DFT results

amorphous InGaZnO4 (cooled at 3 K/ps), Zn atom (bonded to 4 O; 3.30 Å from the defect) at an O vacancy with one H 3.4 Å away (charge -1; as H on metal; the missing O was bonded to 2 Ga and 2 Zn; the metals nearest to the vacant site are Zn at 1.3 Å, Zn at 1.6 Å, Ga at 2.3 Å, In at 2.8 Å and Ga at 3.2 Å)
functional: HSE06 on r²SCAN geometries
remark: such values missed their lab check; a learned potential made the glass; it may ionize in a larger cell; metals trap two of the electrons, and in HSE06 such forms are almost never as stable as charge +1
nuclear quadrupole coupling constant C_Q of ⁶⁷Zn: -14.9 MHz

a-InGaZnO (In:Ga:Zn = 1:3:6), Zn atom (bonded to 4 O; 3.39 Å from the defect) at an O vacancy with one H 2.9 Å away (charge -1; as H on metal; the missing O was bonded to 1 Ga and 3 Zn; the metals nearest to the vacant site are Zn at 1.7 Å, Ga at 1.7 Å, Zn at 1.7 Å, Zn at 2.6 Å and Zn at 2.9 Å)
functional: r2SCAN
remark: such values missed their lab check; a learned potential made the glass; metals trap two of the electrons, and in HSE06 such forms are almost never as stable as charge +1
nuclear quadrupole coupling constant C_Q of ⁶⁷Zn: 15.8 MHz
electric field gradient asymmetry parameter: 0.71

In-Zn-O in the amorphous phase (In:Zn at. ratio 1:2), Zn atom (bonded to 4 O at 1.95 to 2.03 Å) (the higher in coupling of 2 such), no defects, quench #6
functional: LAK on r²SCAN geometries
remark: such values missed their lab check; a learned potential made the glass
nuclear quadrupole coupling constant C_Q of ⁶⁷Zn: 15.7 MHz

amorphous Ga-Zn oxide (Ga:Zn = 1:1), Zn atom (bonded to 4 O; 3.36 Å from the defect) at interstitial H (charge +1; as a hydroxyl; nearest metals Ga at 2.4 Å, Zn at 2.6 Å, Ga at 3.2 Å, Zn at 3.4 Å and Zn at 3.6 Å)
functional: LAK on r²SCAN geometries
remark: such values missed their lab check; a learned potential made the glass; includes a lasting rearrangement of the glass
nuclear quadrupole coupling constant C_Q of ⁶⁷Zn: 20.7 MHz

Ga-Zn-O in the amorphous phase (Ga:Zn at. ratio 1:5), Zn atom (bonded to 4 O; 3.53 Å from the defect) at an O vacancy (charge 0; the missing O was bonded to 1 Ga and 3 Zn; nearest metals Ga at 1.6 Å, Zn at 1.7 Å, Zn at 2.6 Å, Zn at 2.8 Å and Ga at 3.2 Å)
functional: LAK on r²SCAN geometries
remark: such values missed their lab check; a learned potential made the glass
nuclear quadrupole coupling constant C_Q of ⁶⁷Zn: 24.1 MHz

amorphous Ga-Zn oxide (Ga:Zn = 5:1), Zn atom (bonded to 4 O; 2.76 Å from the defect) at interstitial H (charge -1; as H on metal; nearest metals Ga at 1.6 Å, Zn at 2.2 Å, Zn at 2.8 Å, Ga at 2.9 Å and Ga at 3.0 Å)
functional: HSE06 on r²SCAN geometries
remark: such values missed their lab check; a learned potential made the glass; usually not the lowest form at this charge
nuclear quadrupole coupling constant C_Q of ⁶⁷Zn: 21.3 MHz

amorphous In-Zn oxide (In:Zn = 1:1), Zn atom (bonded to 4 O at 1.94 to 2.02 Å), defect-free, quenched sample 6
functional: r²SCAN with semicore states
remark: such values missed their lab check; a learned potential made the glass
nuclear quadrupole coupling constant C_Q of ⁶⁷Zn: 20.0 MHz

In-Zn-O in the amorphous phase (In:Zn at. ratio 1:5), Zn atom (bonded to 4 O; 3.52 Å from the defect) at interstitial H (charge -1; as H on metal; nearest metals In at 1.8 Å, Zn at 2.7 Å, In at 2.8 Å, Zn at 2.9 Å and Zn at 2.9 Å)
functional: r2SCAN
remark: such values missed their lab check; a learned potential made the glass; usually not the lowest form at this charge; includes a lasting rearrangement of the glass
nuclear quadrupole coupling constant C_Q of ⁶⁷Zn: 13.9 MHz
electric field gradient asymmetry parameter: 0.70